{"compound": "RbNiMn2O6 (rubidium nickel manganese oxide)", "space_group": "Cm, No. 8", "method": "r2SCAN meta-GGA", "heat of formation [eV/atom]": -1.8}
{"compound": "α-LiGaO2", "space_group": "R-3m", "method": "DFT (PBE)", "magnetic moment per atom [μB/atom]": 0.0}
{"compound": "YbMnB4 (ytterbium manganese boride)", "space_group": "P6/mmm, No. 191", "method": "r2SCAN meta-GGA", "heat of formation [eV/atom]": -0.4}
{"compound": "Ce-Fe-Ni compound CeFe8Ni4", "space_group": "C2/m, No. 12", "method": "r2SCAN meta-GGA", "average volume per atom [A^3/atom]": 13}
{"compound": "V4Os3Si", "space_group": "Im-3m", "system": "no spin", "method": "r2SCAN meta-GGA", "crystallographic density D_x [g/cm³]": 12.50, "E_coh [eV/atom]": 6.20, "total density of states (TDOS) at E_F [per eV per atom]": 1.53}
{"compound": "Fe3Cl8 (iron chloride)", "space_group": "P1, No. 1", "method": "r2SCAN meta-GGA", "bipolar splitting [eV]": 0.76}
{"compound": "UIrSi (uranium iridium silicide)", "space_group": "Pnma, No. 62", "method": "DFT (PBE)", "maximum atomic magnetic moment μ_max [μ_B]": 1.04, "magnetization [T]": 0.00, "spin polarization ratio at the Fermi energy (absolute value) [%]": 0.0, "energy of the lowest non-ferromagnetic order relative to the ferromagnetic state [meV per magnetic atom]": -7}
{"compound": "B2CGd", "space_group": "Cmmm, No. 65", "method": "r2SCAN meta-GGA", "crystallographic density D_x [g/cm³]": 6.74, "E_coh [eV/atom]": 6.47, "total density of states (TDOS) at E_F [per eV per atom]": 0.31}
{"compound": "Zr-Co-Al compound ZrCo4Al8", "space_group": "I4/mmm, No. 139", "method": "r2SCAN meta-GGA", "calculated E_g [eV]": 0.0}
{"compound": "ScTiFe3Ge (scandium titanium iron germanide)", "space_group": "P6_3mc, No. 186", "system": "double counting: fixed, kelvin: 600", "method": "PBEsol+DMFT at 600 K with a fixed double counting", "magnetic-ion contribution to the states at the poorer edge of the DMFT gap (0 if there is no gap or a wide band sets it) [%]": 0.0}
{"compound": "RbScS2 (rubidium scandium sulfide)", "space_group": "R-3m, No. 166", "method": "r²SCAN+rVV10", "magnetic moment per atom [μB/atom]": 0.0}
{"compound": "Nb3Ni20B6 (niobium nickel boride)", "space_group": "Fm-3m, No. 225", "method": "r2SCAN meta-GGA", "average volume per atom [A^3/atom]": 10}
{"compound": "Sc3BeC4 (scandium beryllium carbide)", "space_group": "Immm, No. 71", "method": "r2SCAN meta-GGA", "average volume per atom [A^3/atom]": 11}
{"compound": "CsC2N3 (caesium dicyanamide)", "space_group": "C2, No. 5", "method": "r²SCAN+rVV10", "crystallographic density D_x [g/cm³]": 3.53, "E_coh [eV/atom]": 5.36}
{"compound": "ClIN2Ti2", "space_group": "P2/c, No. 13", "method": "r²SCAN+rVV10", "heat of formation [eV/atom]": -1.6}
{"compound": "Ga2O7Si2", "space_group": "C2/m, No. 12", "method": "HSE06 hybrid DFT", "calculated E_g [eV]": 5.7}